formula; theory; remark; hopping diffusion barrier in the easiest direction [eV]; barrier for exchange with a surface atom [eV]
single W adatom on Pt_1ML/W(110) (pseudomorphic); PBEsol; "not checked against measurements; the added element's arrangement is assumed"; 1.316; 0.484